crystal & theory & remark & result \\
\hline
F-43m AgI(110) on I41/amd HfSiO4(101) & r2SCAN+rVV10 & - & ideal work of separation (W_sep) 0.596 J m⁻²; shortest distance across the interface 2.34 Å; interface dipole (ID) 0.753 eV \\
CuScO₂(101̄0) (P6₃/mmc) grown on Al₄SiC₄(101̄0) (P6₃mc) & r2SCAN+rVV10 & - & ideal work of separation (W_sep) 1.83 J m⁻²; shortest distance across the interface 1.78 Å; interface dipole (ID) -0.902 eV \\
Hf₃Te₂(001) (I4/mmm) grown on LaOCl(001) (P4/nmm) & r2SCAN+rVV10 & this method failed a lab check: work of separation & ideal work of separation (W_sep) 0.240 J m⁻² \\
Fm-3m SrCl2(111) on R-3m CsICl2(12-32) & r2SCAN+rVV10 & - & ideal work of separation (W_sep) 0.188 J m⁻²; shortest distance across the interface 2.99 Å; interface dipole (ID) 0.512 eV \\
SrTiO₃(110) (Pm3̄m) grown on CeO₂(110) (Fm3̄m) & r2SCAN+rVV10 & - & ideal work of separation (W_sep) 1.27 J m⁻²; shortest distance across the interface 2.28 Å; interface dipole (ID) 1.38 eV \\
Si(110) (Fd3̄m) grown on YScO₃(110) (Pnma), coincidence cell 4 & r2SCAN+rVV10 & - & ideal work of separation (W_sep) 1.83 J m⁻²; shortest distance across the interface 1.68 Å; interface dipole (ID) 2.51 eV \\
LaOCl(001) (P4/nmm) grown on GaGeTe(0001) (R3̄m) & r2SCAN+rVV10 & - & ideal work of separation (W_sep) 0.189 J m⁻²; shortest distance across the interface 3.59 Å; interface dipole (ID) 0.0646 eV \\
Fm-3m BaF2(111) on I4/mmm Bi2O2Se(103) & r2SCAN+rVV10 & - & ideal work of separation (W_sep) 0.574 J m⁻²; shortest distance across the interface 2.42 Å; interface dipole (ID) -0.614 eV \\
BaNb₇O₉(001) (P4/mmm) grown on Ba₃TiS₅(001) (I4/mcm) & r2SCAN+rVV10 & this method failed a lab check: work of separation & ideal work of separation (W_sep) 0.954 J m⁻² \\
Li₂O(111) (Fm3̄m) grown on GaN(0001)A (P6₃mc) & r2SCAN+rVV10 & - & ideal work of separation (W_sep) 2.33 J m⁻²; shortest distance across the interface 1.86 Å; interface dipole (ID) -2.04 eV \\
Cu₂WS₄(001) (I4̄2m) grown on BP(110) (F4̄3m) & r2SCAN+rVV10 & - & ideal work of separation (W_sep) 0.281 J m⁻²; shortest distance across the interface 1.95 Å; interface dipole (ID) -0.583 eV \\
Na₃Sb(0001) (P6₃/mmc) grown on Ge(111) (Fd3̄m) & r2SCAN+rVV10 & - & ideal work of separation (W_sep) 0.894 J m⁻²; shortest distance across the interface 2.76 Å; interface dipole (ID) -2.71 eV \\
BiOCl(001) (P4/nmm) grown on Sb₂Se₃(100) (Pnma) & r2SCAN+rVV10 & - & ideal work of separation (W_sep) 0.235 J m⁻²; shortest distance across the interface 3.35 Å; interface dipole (ID) 0.108 eV \\
Tc(101̄1) (P6₃/mmc) grown on AlN(112̄0) (P6₃mc) & r2SCAN+rVV10 & this method failed a lab check: work of separation & ideal work of separation (W_sep) 2.87 J m⁻² \\
MoTe₂(001) (P2₁/m) grown on ZnSnF₆(011̄2) (R3̄) & r2SCAN+rVV10 & this method failed a lab check: work of separation & ideal work of separation (W_sep) 0.199 J m⁻² \\
P-4m2 InGaP2(100) [zincblende (110)] on F-43m InP(110) & r2SCAN+rVV10 & - & ideal work of separation (W_sep) 1.78 J m⁻²; shortest distance across the interface 2.38 Å; interface dipole (ID) 0.227 eV \\
Na(110) (Im3̄m) grown on Lu₂WO₆(001) (P2/c) & r2SCAN+rVV10 & this method failed a lab check: work of separation & ideal work of separation (W_sep) 1.05 J m⁻² \\
R3c LiNbO3(11-20) on R-3 ZnSnF6(11-20) & r2SCAN+rVV10 & - & ideal work of separation (W_sep) 0.981 J m⁻²; shortest distance across the interface 1.90 Å; interface dipole (ID) -1.34 eV \\
P63/mmc Ru(10-11) on P21/c ZrO2(110) & r2SCAN+rVV10 & this method failed a lab check: work of separation & ideal work of separation (W_sep) 1.92 J m⁻² \\
Fm-3m SrF2(110) on P4mm PbTiO3(100) & r2SCAN+rVV10 & - & ideal work of separation (W_sep) 1.38 J m⁻²; shortest distance across the interface 1.98 Å; interface dipole (ID) -0.757 eV \\
V₅Si₃(100) (I4/mcm) grown on GaN(110) (F4̄3m) & r2SCAN+rVV10 & this method failed a lab check: work of separation & ideal work of separation (W_sep) 3.05 J m⁻² \\
Fm-3m Ir(111) on Fm-3m CdO(100), fit 2 & r2SCAN+rVV10 & this method failed a lab check: work of separation & ideal work of separation (W_sep) 1.63 J m⁻² \\
ScTaO₄(110) (P2/c) grown on Y₂Ti₂O₇(110) (Fd3̄m) & r2SCAN+rVV10 & - & ideal work of separation (W_sep) 1.28 J m⁻²; shortest distance across the interface 1.91 Å; interface dipole (ID) 1.30 eV \\
Cmcm FeAl6(001) on F-43m ZnS(110) & r2SCAN+rVV10 & this method failed a lab check: work of separation & ideal work of separation (W_sep) 0.952 J m⁻² \\